Calculated properties

| crystal | space group | system | functional | remark | result | lab value |
|---|---|---|---|---|---|---|
| YSeH(11-20) surface | P-6m2, #187 | 5.7 Å film | PET-MAD-S 1.6 (machine-learned potential) | - | surface energy γ 1.2 J/m2 | - |
| CoNiGeSi(010) surface | Pmc21, #26 | 5.8 Å film | DFT-PBEsol | - | ⟨dNN⟩ 2.244 angstrom; slab thickness d between the centres of the outermost atoms 4.496 angstrom; shortest interatomic distance d_min 2.213 angstrom | - |
| BiSb3Te6 | Cm | - | PBE+D3(BJ) | - | formation energy -0.1 eV/atom | - |
| PtCuAl4 | R-3m, #166 | Cd substituting for Al (CdAl) (4-fold site), 1 in 16 | DFT (LDA) | - | mean density of states in a window of roughly ±0.4 eV centred on EF 0.345 states/eV per atom | - |
| GdPd2P2 | I4/mmm, #139 | Pt substituting for Pd (PtPd), 1 in 10 | DFT-r2SCAN | doubtful: it includes the strain energy of another functional's geometry | substitutional energy 0.2 eV | - |
| AlTaO4 | Cmc21 | - | DFT-r2SCAN | - | a 3.600 angstrom; b lattice parameter 16.00 angstrom; lattice parameter c 4.941 angstrom; crystallographic density Dx 6.345 g/cc; ⟨dNN⟩ 1.833 angstrom; average distance from Ta to its 5 nearest neighbors 1.943 angstrom | AlTaO4 (alumotantite, Pbcn): density = 7.47 g/cm³ |
| GeSiP2(010) surface | Cm, #8 | 8.6 Å film | DFT-PBEsol | - | surface energy γ 1.0 J/m2 | - |
| Ni8Ge5Si3 | Pm | - | DFT-PBE | - | mean density of states in a window of roughly ±0.4 eV centred on EF 0.312 states/eV per atom | - |
| Be6P2BiAs | Fmm2, #42 | - | DFT-PBEsol | - | atomic volume 15 Å³ per atom | - |
| NbRu3Al2 | Cmmm, #65 | neutral Nb on the Ru site (NbRu) (14-fold site), 24-atom cell | rev-vdW-DF2 | - | mean density of states in a window of roughly ±0.4 eV centred on EF 0.377 states/eV per atom | - |
| Ge2BiSb3Te8 | Pm, #6 | - | DFT-r2SCAN | - | atomic volume 32 Å³ per atom | - |
| MoCr2Si6 | C222 | (001) surface, 12.9 Å film | PET-OMat-S (machine-learned potential) | - | surface energy γ 1.7 J/m2 | - |
| K3Ag6Nb2PS12 | I222, #23 | - | DFT-PBE | - | harmonic mean of the directional hole effective masses 0.561 m₀; excess enthalpy over a mechanical mixture of I-42m KAg2PS4 and I-42m KAg2NbS4 1.997 meV/atom | - |
| indium (In) | I-43d, #220 | (001)-oriented surface, 7.3 Å film | PET-OMat-S (machine-learned potential) | - | surface energy γ 0.3 J/m2 | In (phase not stated): mean surface energy = 0.674 J/m² (high temperature, printed temperature unit doubtful) |
| CaMg3F8 | Pm-3m, #221 | - | revPBE | doubtful: the cell and its end members may not have kept one structure | excess enthalpy over a mechanical mixture of Fm-3m CaF2 and Fm-3m MgF2 32.77 meV/atom | - |
| TiNbRu4Al2(10-10) surface | R-3m, #166 | 5.0 Å film | WC | - | mean density of states in a window of roughly ±0.2 eV centred on EF 0.751 states/eV per atom | - |